Computed values

## dissociative electron attachment to gas-phase SiHClBrI yielding Br⁻ and SiHClI
B2GP-PLYP-D3(BJ)//ωB97X-D3(BJ) results
remark: not checked against measurements
0 K thermochemical threshold energy: 0.57 eV

## amorphous SiO₂ with 4.1 OH/nm², reaction [C5H12O2Si]H* + RuO4 → [C5H12O2Si]ORuO2(OH)* at a full inhibitor layer of trimethoxy(propyl)silane (bound by Si(nPr)(OMe)3 + H* → SiC5H13O2* + CH4O; 2.8 per nm²), less one molecule per cell,, slab cell with a surface area of 1.45 nm²
r²SCAN+rVV10 results
remark: one patch of a glass that a learned potential made; the slab has a lower form
net Bader charge of the reacting C atom at the TS: 0.56 e
net Bader charge of the reacting H atom at the TS: 0.38 e